Simulation summary

Task: estimate the r2SCAN+rVV10 shifted to the HSE06 gap result for tellurium(IV) fluoride (TeF4) (P212121).
Answer: RI (long-wavelength limit) 1.68, high-frequency relative permittivity 2.82, optical constant n at 589 nm 1.70, double refraction at long wavelengths 0.086, double refraction for 589 nm light 0.095 and Abbe coefficient 38